{"formula": "Al3 As1 Ga1 N3", "sg": "Pm", "case": "+1.6% uniaxial strain along [100]", "xc": "DFT-r2SCAN", "remark": "without LO-TO splitting", "top optical phonon [cm-1]": 713}